DFT results

Within optB86b-vdW on r²SCAN geometries, a K_Ta center in Ta4N3 (No. 139) (vacancy-ordered rock-salt structure, the lowest of the inequivalent sites) (remark: not checked against measurements) is found to have a solution energy of K relative to bulk K and bulk Ta of 3.47 eV.
Within optB88-vdW//rev-vdW-DF2, the reaction Ru(EtCp)2(g) + 1/2 [Al(N(CH3)2)3]2(g) → RuAl(s) + 2 cyclo[C(CHCH3)CHCHCHCH](g) + 3 CH3NCH2(g) + 5/2 H2(g) (remark: this method missed its lab check, putting depositions too far uphill) is found to have a reaction energy from total electronic energies of 6.55 eV, a ΔG_rxn (200 °C, each gas at 1 bar) of 1.07 eV, a ΔG_rxn (300 °C, each gas at 1 bar) of 0.11 eV and a ΔG_rxn (400 °C, each gas at 1 bar) of -0.85 eV.
A Ti_Zn center in MgZn3Se4 (No. 215) (an ordered alloy) was studied in DD-RSH-CAM (remark: less sure for a partly filled d or f shell; this method missed its lab check), where its transition level ε(2+/+) measured from the VBM equals 0.37 eV, its transition level ε(2+/+) measured down from the CBM equals 3.00 eV, its transition level ε(+/0) measured from the VBM equals 1.77 eV and its transition level ε(+/0) measured down from the CBM equals 1.60 eV.
the reaction RhCl(CO)2* + H* → Rh(CO)2* + HCl* on Si-terminated MnP-type RhSi(011) (axes b < a < c) precovered with 12.6 H per nm² (1.58 nm² cell) was studied in harmonic transition-state theory on rev-vdW-DF2 (remark: this method missed its lab check on clean surfaces' barriers; the layer rearranges into a higher form than its reference, and a lower one may exist; it may split as it lands; may be too fast, as any rise to the separated fragments isn't counted), where its log₁₀(k1/s⁻¹), forward step, per site with θ = 1 for each adsorbed reactant, T = 200 °C equals 0.2, its log₁₀(k1/s⁻¹), forward step, per site with θ = 1 for each adsorbed reactant, T = 300 °C equals 2.6 and its log₁₀(k1/s⁻¹), forward step, per site with θ = 1 for each adsorbed reactant, T = 400 °C equals 4.2.
Within r²SCAN-D4//ωB97X-D3(BJ), the gas-phase electron-impact dissociative ionization e + Co(CF3)(CO)4 → Co(CF3)(CO)3⁺ + CO + 2e (remark: not checked against measurements; the double hybrid and the other functionals disagree) is found to have a 0 K thermochemical limit for the reaction of 9.97 eV.
A Zr_Al center in OsAl (No. 221) (rich limits set by the pure elements or spontaneous vacancies, ignoring other compounds) was studied in PBEsol on r²SCAN geometries (remark: not checked against measurements), where its dissolution energy of Zr from bulk Zr (Os-rich) equals -0.82 eV and its dissolution energy of Zr from bulk Zr (Al-rich) equals -0.12 eV.
C on O's site in MgO (Fm-3m) (net spin 1 μB at charge +3 and 2 μB at charge +2, in a metastable form at charge +3) was studied in r2SCAN meta-GGA (remark: it has rearranged away from the named sites; one charge is never the lowest (negative U); such energies were too low in their lab check), where its vertical optical emission energy, conduction band to defect, charge +3 before capture equals 2.88 eV and its vertical photoionisation energy for hole release from charge state +3 equals 2.81 eV.
Within HSE06 hybrid DFT, Sn on Te's site in Bi3SbTe6 (R-3m) (an ordered alloy, on the 6c site with 3 Bi neighbours at a mean 3.07 Å, with the pure elements as reservoirs) (remark: not checked against measurements) is found to have an energy of defect formation with the Fermi level at the gap centre of 1.35 eV, a favoured charge state with the Fermi energy at the middle of the band gap of -2 e, an E_form at the VBM (q = +4) of 0.46 eV, an E_form at the VBM (q = 0) of 1.45 eV and an E_form at the VBM (q = -2) of 2.07 eV.